{"formula": "triclinic C7H8N2O8", "sg": "P-1, no. 2", "xc": "r2SCAN + spin-orbit coupling", "valence spin splitting [meV]": 0.00, "valence spin splitting coefficient α [eV Å]": 0.00, "conduction spin splitting [meV]": 0.00, "conduction spin splitting coefficient α [eV Å]": 0.00}
{"formula": "hexagonal LaRbO2", "sg": "P63/mmc, no. 194", "xc": "r2SCAN + spin-orbit coupling", "valence spin splitting [meV]": 0.00, "valence spin splitting coefficient α [eV Å]": 0.00, "conduction spin splitting [meV]": 0.00, "conduction spin splitting coefficient α [eV Å]": 0.00}
{"formula": "monoclinic RaTe2", "sg": "C2/c, no. 15", "xc": "r2SCAN + spin-orbit coupling", "valence spin splitting [meV]": 0.00, "valence spin splitting coefficient α [eV Å]": 0.00, "conduction spin splitting [meV]": 0.00, "conduction spin splitting coefficient α [eV Å]": 0.00}
{"formula": "Th2H2Se3", "sg": "Immm", "xc": "r2SCAN + spin-orbit coupling", "valence spin splitting [meV]": 0.00, "valence spin splitting coefficient α [eV Å]": 0.00, "conduction spin splitting [meV]": 0.00, "conduction spin splitting coefficient α [eV Å]": 0.00}